First-principles data

| formula | system | functional | remark | result |
|---|---|---|---|---|
| clean copper (111) surface | reaction [C6H6N]* + Ru(EtCp)(NC4H4) → EtCp* + [C6H6N]Ru(NC4H4) (Ru(EtCp)(NC4H4) = (ethylcyclopentadienyl)(pyrrolyl)ruthenium) at a full inhibitor layer of aniline (bound by aniline → C6H6N* + ½ H2; 5.4 per nm²), surface cell area 1.48 nm² | optB88-vdW//r2SCAN+rVV10 | not checked against measurements; a surface atom is drawn up, over an unknown barrier | reaction energy from the separated reactants to the separated products 3.93 eV |
| AlN(0001), with NH2 on three in four of the top Al atoms and NH3 on the rest, carrying the product of N-H* + RuCp2 → N-Ru(C5H5)* + CpH | reaction Ru(C5H5)* + H2 → RuH* + CpH, surface cell area 1.00 nm² | HSE06-D3(BJ)//r2SCAN+rVV10 | not checked against measurements; the polar slab has an unscreened field; the reference surface relaxed to a lower form | adsorbed-product state energy with respect to the isolated reactants 0.98 eV |
| bare Ru(0001) | reaction Mn(EtCp)2 → C14H17Mn* + H* (by C-H scission; Mn(EtCp)2 = bis(ethylcyclopentadienyl)manganese), 1.01 nm² cell | r2SCAN+rVV10 | not checked against measurements; other bonds change too; the gas's spin state is unsure | reaction energy with the products still adsorbed and the surface annealed, referenced to the separated reactants -5.26 eV |
| bare Ir(111) | reaction C4H9S* → C4H9* + S* at a full inhibitor layer of butanethiol (bound by BuSH → C4H9S* + ½ H2; 5.7 per nm²), 1.59 nm² cell | rev-vdW-DF2//r2SCAN+rVV10 | r2SCAN+rVV10 missed its lab check on layers' densities and losses; the products may lie far above their lowest places | heat of reaction at the DFT energy level (ΔE), to adsorbed products 0.13 eV |